At the RPBE//rev-vdW-DF2 level, the reaction AlCpCl2* → AlCpCl* + Cl* on Al-terminated D023-ZrAl3(110) (remark: this method puts whole depositions too far uphill) shows a Δ$_{r}$E for separately adsorbed species of -0.13 eV.
At the rev-vdW-DF2 on r2SCAN+rVV10 geometries level, the reaction As-As + HF → As-F + H-As of one molecule with one As-As bond in As$_{2}$Se$_{3}$ (amorphous) (single bond picked as typical, 2.52 Å, attacked As with Se/As neighbour counts 2/1, leaving As with Se/As counts 2/1, angles 93° and 106° to the bond) (remark: the same calculation in r2SCAN+rVV10 missed its lab check on reaction energies; a learned potential made the glass) shows a product-state energy with the free molecule plus empty glass as the zero of energy (negative = more stable) of 0.49 eV.
At the RPBE//rev-vdW-DF2 level, cyclo[CCHCHCHCH]* ⟶ CHCHCHCHC* on RuAl(110) with mixed Al/Ru termination (remark: not checked against measurements) shows a Δ$_{r}$E for separately adsorbed species of -0.33 eV.
According to RPBE//rev-vdW-DF2, the splitting of surface-bound Ta(CH$_{3}$)(NH)Cl into surface-bound Ta(NH)Cl and CH$_{3}$ on the nitrogen-terminated (10-11) face of the epsilon phase of TaN (remark: this method puts whole depositions too far uphill) has a Δ$_{r}$E for separately adsorbed species of 0.05 eV.
At the rev-vdW-DF2 on r2SCAN+rVV10 geometries level, the reaction Si-H + CH3OH → Si-OCH3 + H2 of one molecule with one Si-H bond in hydrogenated amorphous silicon, with 10% H (modelled as H12Si108) (at one 1.5 Å bond picked for a low transition state, with the attacked Si bonded to H at 1.50, Si at 2.35, Si at 2.45 and Si at 2.49 Å, and the leaving H to 1 Si) (remark: the same calculation in r2SCAN+rVV10 missed its lab check on reaction energies; a learned potential made the glass; some cells of the glass have a lower form; counted from a lower form of the glass) shows a final-state energy relative to the free reactant molecule and pristine glass (by-product in the gas phase, negative if exoergic) of -0.80 eV.
At the RPBE//rev-vdW-DF2 level, the reaction SiH3Cl* → SiH3* + Cl* on Si-terminated NbSi2(10-12) precovered with 3.9 N(CH3)2 per nm² (1.53 nm² cell) (remark: not checked against measurements; an adsorbed state may be short-lived; the surface itself rearranges) shows a Δ$_{r}$E for separately adsorbed species of 0.33 eV.
According to RPBE//rev-vdW-DF2, the reaction Al(EtCp)Cl* → Al(EtCp)* + Cl* on Al-terminated NiAl(100) (remark: this method puts whole depositions too far uphill; an adsorbate's ring lies on the surface, and has nearly left its metal) has a Δ$_{r}$E for separately adsorbed species of -0.16 eV.
At the r2SCAN+rVV10//rev-vdW-DF2 level, the reaction SiH3Cl* → SiH3* + Cl* on Si-terminated tetragonal MoSi2(112) precovered with 3.6 (Cp) per nm² (supercell area of 1.65 nm²) (remark: not checked against measurements; the layer rearranges into a higher form than its reference, and a lower one may exist; the search may have missed a lower arrangement of the layer) shows a Δ$_{r}$E for separately adsorbed species of -0.50 eV.
At the RPBE//r2SCAN+rVV10 level, the ligand transfer F* + SnCl4 → Cl* + SnFCl3, which hands Cl to a top Zr atom (originally bonded to 5 F and 3 O) on fluorine-terminated m-ZrO$_{2}$(-111) with a F surface density of 18.0 nm⁻² (1.33 nm² supercell) (remark: not checked against measurements; the ligand ends on another atom; the starting site has a lower form; the surface is metastable, as it has a lower form) shows a reaction energy from the most strongly bound state found to the separated products of -0.37 eV.
At the rev-vdW-DF2//r2SCAN+rVV10 level, the etch step (*Si)2(*SiI)SiI + Br(g) → (*Si)2SiIBr + *SiI• (Br• breaking the Si-Si dimer bond) on Si(100)-(2×1), with one I on each dimer atom (1.18 nm² cell) (remark: not checked against measurements; a ligand bridges two atoms, which the equation doesn't show; includes the strain of a crowded layer; without the halogen atom's spin-orbit coupling) shows a product energy with respect to the separated reactants of 0.08 eV.
At the RPBE//rev-vdW-DF2 level, the reaction O3* → O2* + O* on Rh(111) precovered with 9.9 CO per nm² (1.01 nm² cell) (remark: not checked against measurements; it may split as it lands) shows a Δ$_{r}$E for separately adsorbed species of -1.76 eV.
At the r2SCAN+rVV10//rev-vdW-DF2 level, the reaction IrF2* + H* → IrF* + HF* on Ir(100) (remark: this method puts whole depositions too far uphill) shows a Δ$_{r}$E for separately adsorbed species of -0.12 eV.
At the ωB97M-V//r2SCAN+rVV10 level, the reaction O-H* + O-WF5* → (O)2WF4* + HF (later ligand exchange; following O-H* + WF6 → O-WF5* + HF; the grafted W is bonded to one O of the surface) on silanol-terminated SiO$_{2}$(101) in the α-cristobalite structure, α$_{OH}$ = 4.9 OH/nm² (single silanols only) (1.63 nm² supercell) (remark: not checked against measurements) shows a reaction energy with products at infinite separation of 0.72 eV, a reaction energy to separated products at the most favorable site found of 0.53 eV, a reaction energy, final state = products on the surface before desorption of 0.87 eV and an energy needed to release the adsorbed product into the gas phase of -0.15 eV.
At the HSE06-D3(BJ)//r2SCAN+rVV10 with a ωB97M-V cluster correction level, the etch step (*Ge)2GeF2 + H(g) → (*Ge)GeHF2 + *Ge• (H• breaking the Ge-Ge back bond; once the site has reacted with 1 F2) on Ge(111), with one F on each top Ge atom (1.25 nm² cell) (remark: not checked against measurements; an adsorbed atom starts beneath the surface) shows an energy of reaction (infinitely separated reactants to product) of -1.40 eV.
According to optB88-vdW//rev-vdW-DF2, the reaction CuI* + H* → Cu* + HI* on Al/Cu-terminated η2-CuAl(001) (axes b < c < a) (remark: this method puts whole depositions too far uphill) has a Δ$_{r}$E for separately adsorbed species of 2.08 eV.
At the RPBE//rev-vdW-DF2 level, H abstraction, Mo((CH$_{3}$)$_{3}$CN)2(N(CH$_{3}$)$_{2}$)2(ads) → Mo((CH$_{3}$)$_{3}$CN)2(CH$_{3}$NCH$_{2}$)(N(CH$_{3}$)$_{2}$)(ads) + H(ads), on Mo(110) with 24.0 B atoms/nm² preadsorbed (supercell area of 1.75 nm²) (remark: this method puts whole depositions too far uphill; the search may have missed a lower arrangement of the layer; the products may have a lower form, or attract) shows a Δ$_{r}$E for separately adsorbed species of 0.25 eV.
At the r2SCAN+rVV10 level, the etch step CCl4(g) → CCl3 (near the surface, with no covalent bond to it) + Cl (on 1 Si), with the surface's N-Si and N-Si parted (CCl4 breaking its C-Cl bond) on bare β-Si3N4(10-10) (1.32 nm² cell) (remark: not checked against measurements; a lower product lies off this path) shows an energy of reaction (infinitely separated reactants to product) of -2.38 eV.
According to r2SCAN+rVV10, the reaction SiH2Cl2 → SiH2Cl* + Cl* (dissociative adsorption) on Pd(111) clean surface (1.05 nm² supercell) (remark: not checked against measurements; other bonds change too; r2SCAN+rVV10's magnetism here may be an artefact) has an E$_{rxn}$ (product vs. separated reactants) of -2.32 eV.
At the r2SCAN+rVV10//rev-vdW-DF2 level, the reaction TiCpCl3* + H* → TiCpCl2* + HCl* on Si/Ti-terminated Ti5Si3(0001) (remark: this method puts whole depositions too far uphill; run without spin, with rev-vdW-DF2's change with spin added; the program warned about an electronic state; an adsorbate's ring lies on the surface, and has nearly left its metal) shows a Δ$_{r}$E for separately adsorbed species of 1.28 eV.
According to r2SCAN+rVV10//rev-vdW-DF2, the reaction SiF$_{4}$* → SiF$_{3}$* + F* on Si-terminated ZrSi$_{2}$(021) (axes c < a < b) (remark: not checked against measurements) has a Δ$_{r}$E for separately adsorbed species of -0.92 eV.
At the RPBE//r2SCAN+rVV10 level, the reaction O-H* + (O)2SiHCl* → (O)3SiH* + HCl (later ligand exchange; following O-H* + SiHCl3 → O-SiHCl2* + HCl and then O-H* + O-SiHCl2* → (O)2SiHCl* + HCl; the grafted Si is bonded to two O of the surface) on hydroxylated α-Al2O3(0001), with 15.3 bridging OH per nm² (1.37 nm² cell) (remark: not checked against measurements) shows a reaction energy with products at infinite separation of 0.40 eV.
At the optB88-vdW//rev-vdW-DF2 level, the reaction IrCl* → Ir* + Cl* on Al/Ir-terminated IrAl(110) precovered with 3.9 I per nm² (1.02 nm² cell) (remark: this method puts whole depositions too far uphill) shows a Δ$_{r}$E for separately adsorbed species of 0.24 eV.
According to rev-vdW-DF2//r2SCAN+rVV10, the etch step *OH + *OH → *O + H2O(g) (H2O forming from OH and a neighbouring OH; once the site has reacted with 2 HCl) on WO$_{3}$(001) (monoclinic phase, bare surface) (1.08 nm² supercell) (remark: not checked against measurements; other bonds change too; the initial surface may have a lower form) has a reaction energy to separated products at the most favorable site found of 0.46 eV.
At the optB88-vdW//rev-vdW-DF2 level, the reaction Ru(acac)2(CO)2* → Ru(acac)(CO)2* + acac* on Ru(10-11) (acac: acetylacetonate) (remark: this method puts whole depositions too far uphill) shows a Δ$_{r}$E for separately adsorbed species of -1.22 eV.